{"compound": "LaYMg14", "space_group": "P-6m2", "method": "r²SCAN", "average Bader charge of La [e]": -0.90, "average Bader charge of Y [e]": -0.82, "average Bader charge of Mg [e]": 0.12}
{"compound": "NiCu3", "space_group": "Pm-3m", "method": "r²SCAN", "average Bader charge of Ni [e]": -0.07, "average Bader charge of Cu [e]": 0.02}
{"compound": "CeRhSi2", "space_group": "Cmcm", "method": "r²SCAN", "average Bader charge of Ce [e]": 1.54, "average Bader charge of Rh [e]": -1.45, "average Bader charge of Si [e]": -0.04}
{"compound": "Ho2InGe2", "space_group": "P4/mbm", "method": "r²SCAN", "average Bader charge of Ho [e]": 1.49, "average Bader charge of In [e]": -0.35, "average Bader charge of Ge [e]": -1.31}
{"compound": "La3BeAlS7", "space_group": "P6_3", "method": "r²SCAN", "average Bader charge of La [e]": 1.95, "average Bader charge of Be [e]": 1.68, "average Bader charge of Al [e]": 2.36, "average Bader charge of S [e]": -1.41}
{"compound": "LaCuSn", "space_group": "F-43m", "method": "r²SCAN", "average Bader charge of La [e]": 1.44, "average Bader charge of Cu [e]": -0.64, "average Bader charge of Sn [e]": -0.79}
{"compound": "AlCrW2O8", "space_group": "P2/c", "method": "r2SCAN+U", "average Bader charge of Al [e]": 2.60, "average Bader charge of Cr [e]": 1.92, "average Bader charge of W [e]": 2.90, "average Bader charge of O [e]": -1.29}
{"compound": "NpHAt2", "space_group": "R3m", "method": "r2SCAN+rVV10", "average Bader charge of Np [e]": 1.69, "average Bader charge of H [e]": -0.62, "average Bader charge of At [e]": -0.54}
{"compound": "TiV4", "space_group": "P4_2/mnm", "method": "r²SCAN", "average Bader charge of Ti [e]": 0.73, "average Bader charge of V [e]": -0.18}
{"compound": "Ca4Rh7Sn6", "space_group": "Im-3m", "method": "r²SCAN", "average Bader charge of Ca [e]": 1.37, "average Bader charge of Rh [e]": -0.85, "average Bader charge of Sn [e]": 0.08}
{"compound": "NaFe(SO4)F", "space_group": "C2/c", "method": "r2SCAN+U", "average Bader charge of Na [e]": 0.91, "average Bader charge of Fe [e]": 1.59, "average Bader charge of S [e]": 4.07, "average Bader charge of O [e]": -1.44, "average Bader charge of F [e]": -0.80}
{"compound": "As2Se2S", "space_group": "R-3m", "method": "r2SCAN+rVV10", "average Bader charge of As [e]": 0.71, "average Bader charge of Se [e]": -0.37, "average Bader charge of S [e]": -0.68}
{"compound": "Hf3Pd2PtGa3", "space_group": "P-6", "method": "r²SCAN", "average Bader charge of Hf [e]": 1.74, "average Bader charge of Pd [e]": -1.43, "average Bader charge of Pt [e]": -2.05, "average Bader charge of Ga [e]": -0.11}
{"compound": "Ti3Ni4Ge2Si2", "space_group": "Immm", "method": "r²SCAN", "average Bader charge of Ti [e]": 1.43, "average Bader charge of Ni [e]": -0.59, "average Bader charge of Ge [e]": -0.96, "average Bader charge of Si [e]": 0.01}
{"compound": "LiLuCuAl", "space_group": "F-43m", "method": "r²SCAN", "average Bader charge of Li [e]": 0.82, "average Bader charge of Lu [e]": 1.36, "average Bader charge of Cu [e]": -1.78, "average Bader charge of Al [e]": -0.39}
{"compound": "TmCrO3", "space_group": "Pnma", "method": "r2SCAN+U", "average Bader charge of Tm [e]": 2.20, "average Bader charge of Cr [e]": 1.85, "average Bader charge of O [e]": -1.35}
{"compound": "Ca2NiP2", "space_group": "C2/m", "method": "r²SCAN", "average Bader charge of Ca [e]": 1.41, "average Bader charge of Ni [e]": -0.31, "average Bader charge of P [e]": -1.25}
{"compound": "Ba2Rh3O9", "space_group": "I23", "method": "r²SCAN", "average Bader charge of Ba [e]": 1.65, "average Bader charge of Rh [e]": 1.74, "average Bader charge of O [e]": -0.95}
{"compound": "MgRhSn", "space_group": "P-62m", "method": "r²SCAN", "average Bader charge of Mg [e]": 1.60, "average Bader charge of Rh [e]": -1.52, "average Bader charge of Sn [e]": -0.08}
{"compound": "SrAg2GaGe", "space_group": "I4mm", "method": "r²SCAN", "average Bader charge of Sr [e]": 1.41, "average Bader charge of Ag [e]": -0.38, "average Bader charge of Ga [e]": -0.09, "average Bader charge of Ge [e]": -0.56}
{"compound": "La3CBi", "space_group": "Cmmm", "method": "r2SCAN+rVV10", "average Bader charge of La [e]": 1.22, "average Bader charge of C [e]": -1.99, "average Bader charge of Bi [e]": -1.68}
{"compound": "Rh2SnBi", "space_group": "Pmc2_1", "method": "r²SCAN", "average Bader charge of Rh [e]": -0.55, "average Bader charge of Sn [e]": 0.64, "average Bader charge of Bi [e]": 0.46}
{"compound": "C10H14ClMnN5O5", "space_group": "P-1", "method": "r2SCAN+rVV10", "average Bader charge of Mn [e]": 1.57, "average Bader charge of C [e]": 0.17, "average Bader charge of O [e]": -1.04, "average Bader charge of N [e]": -0.46, "average Bader charge of H [e]": 0.35, "average Bader charge of Cl [e]": -0.75}
{"compound": "Ni3Cu2Ge", "space_group": "Cmmm", "method": "r²SCAN", "average Bader charge of Ni [e]": -0.08, "average Bader charge of Cu [e]": 0.04, "average Bader charge of Ge [e]": 0.16}
{"compound": "S2Cl2", "space_group": "Fdd2", "method": "r2SCAN+rVV10", "average Bader charge of S [e]": 0.27, "average Bader charge of Cl [e]": -0.27}
{"compound": "Zr3Cr8Al", "space_group": "P1", "method": "r²SCAN", "average Bader charge of Zr [e]": 1.16, "average Bader charge of Cr [e]": -0.43, "average Bader charge of Al [e]": -0.02}
{"compound": "Ti2Nb3Cu2", "space_group": "C2/m", "method": "r²SCAN", "average Bader charge of Ti [e]": 1.04, "average Bader charge of Nb [e]": -0.10, "average Bader charge of Cu [e]": -0.90}
{"compound": "Ag3PdF8", "space_group": "C222", "method": "r²SCAN", "average Bader charge of Ag [e]": 0.99, "average Bader charge of Pd [e]": 1.85, "average Bader charge of F [e]": -0.60}
{"compound": "Ag3Zn", "space_group": "C2/m", "method": "r²SCAN", "average Bader charge of Ag [e]": -0.09, "average Bader charge of Zn [e]": 0.28}
{"compound": "Rb3IrO6", "space_group": "P4/mnc", "method": "r²SCAN", "average Bader charge of Rb [e]": 0.89, "average Bader charge of Ir [e]": 2.70, "average Bader charge of O [e]": -0.89}
{"compound": "CaPdAs", "space_group": "P-6m2", "method": "r²SCAN", "average Bader charge of Ca [e]": 1.46, "average Bader charge of Pd [e]": -0.66, "average Bader charge of As [e]": -0.80}
{"compound": "ZrRhSi", "space_group": "Pnma", "method": "r²SCAN", "average Bader charge of Zr [e]": 1.63, "average Bader charge of Rh [e]": -1.23, "average Bader charge of Si [e]": -0.40}